orthorhombic Ga2Al2SbPAs2 in Aem2, ε_biax = -1.5% in the (010) plane | HSE | calculated energy gap 1.34 eV
monoclinic LuSbAs in C2 | rSCAN (remark: doubtful: it includes the strain energy of another functional's geometry) | formation energy -0.84 eV atom⁻¹